{"compound": "Ni₆Tm₃Si₂", "space_group": "Im-3m", "method": "DFT-r2SCAN", "ρ_calc [g/cc]": 9.47, "formation energy ΔEcp relative to the most competing phases [meV atom⁻¹]": -16, "density of states at the Fermi level [per eV per atom]": 0.24}
{"compound": "YTc4Ge2", "space_group": "P42/mnm", "method": "DFT-r2SCAN", "ρ_calc [g/cc]": 9.10, "formation energy ΔEcp relative to the most competing phases [meV atom⁻¹]": 15, "crystal binding energy relative to isolated atoms [eV atom⁻¹]": 5.70, "density of states at the Fermi level [per eV per atom]": 0.62}
{"compound": "CsHf6Te2Se2", "space_group": "P4mm", "method": "r2SCAN+rVV10", "ρ_calc [g/cc]": 8.91, "formation energy ΔEcp relative to the most competing phases [meV atom⁻¹]": 41, "crystal binding energy relative to isolated atoms [eV atom⁻¹]": 5.57, "density of states at the Fermi level [per eV per atom]": 0.43}
{"compound": "Zn₃Ir₅", "space_group": "P-6m2", "system": "non-spin-polarized", "method": "DFT-r2SCAN", "ρ_calc [g/cc]": 17.15, "crystal binding energy relative to isolated atoms [eV atom⁻¹]": 5.07, "density of states at the Fermi level [per eV per atom]": 0.71}
{"compound": "Al₃ZnMg₈Ag₄Te₁₆", "space_group": "P-4m2", "method": "DFT-r2SCAN", "ρ_calc [g/cc]": 4.53, "formation energy ΔEcp relative to the most competing phases [meV atom⁻¹]": 30, "crystal binding energy relative to isolated atoms [eV atom⁻¹]": 3.01, "density of states at the Fermi level [per eV per atom]": 0.38}
{"compound": "Ga₂ScY", "space_group": "Cmcm", "method": "DFT-r2SCAN", "ρ_calc [g/cc]": 5.19, "formation energy ΔEcp relative to the most competing phases [meV atom⁻¹]": 113, "crystal binding energy relative to isolated atoms [eV atom⁻¹]": 4.08, "density of states at the Fermi level [per eV per atom]": 0.61}
{"compound": "FeCaO₂", "space_group": "R-3m", "method": "DFT-r2SCAN", "ρ_calc [g/cc]": 4.60, "formation energy ΔEcp relative to the most competing phases [meV atom⁻¹]": 159, "crystal binding energy relative to isolated atoms [eV atom⁻¹]": 5.30}
{"compound": "zinc-blende CdSe", "space_group": "F-43m", "method": "r2SCAN+rVV10", "ρ_calc [g/cc]": 5.60, "formation energy ΔEcp relative to the most competing phases [meV atom⁻¹]": -376, "crystal binding energy relative to isolated atoms [eV atom⁻¹]": 2.74, "experimental value": "density 5.74 g/cm³ (zincblende, 300 K); CdSe (P63mc): cohesive energy 2.46 eV per atom (Born-Haber cycle)"}
{"compound": "15R-silicon carbide", "method": "DFT-r2SCAN", "ρ_calc [g/cc]": 3.22, "formation energy ΔEcp relative to the most competing phases [meV atom⁻¹]": -300, "crystal binding energy relative to isolated atoms [eV atom⁻¹]": 6.44, "experimental value": "density 3.21 g/cm³ (15R); SiC (phase not stated): cohesive energy 1190 kJ/mol, or 6.167 eV per atom"}
{"compound": "TiMn", "space_group": "Pm-3m", "method": "DFT-r2SCAN", "ρ_calc [g/cc]": 6.14, "formation energy ΔEcp relative to the most competing phases [meV atom⁻¹]": -21, "crystal binding energy relative to isolated atoms [eV atom⁻¹]": 4.08, "density of states at the Fermi level [per eV per atom]": 0.87}
{"compound": "W₈Zn₇Sr₁₆BaO₄₈", "space_group": "P-1", "method": "DFT-r2SCAN", "ρ_calc [g/cc]": 6.79, "formation energy ΔEcp relative to the most competing phases [meV atom⁻¹]": 38, "crystal binding energy relative to isolated atoms [eV atom⁻¹]": 5.71}
{"compound": "Hg₇Pd₃", "space_group": "Immm", "method": "DFT-r2SCAN", "ρ_calc [g/cc]": 12.90, "formation energy ΔEcp relative to the most competing phases [meV atom⁻¹]": 18, "crystal binding energy relative to isolated atoms [eV atom⁻¹]": 1.70, "density of states at the Fermi level [per eV per atom]": 0.38}